Simulation summary

When ordered Hg₂SnS₂.₅Te₀.₅ [P3m1] (at 2 GPa) is calculated with LDA, the density of states within about 0.4 eV of the Fermi level is 0.248 states/eV per atom.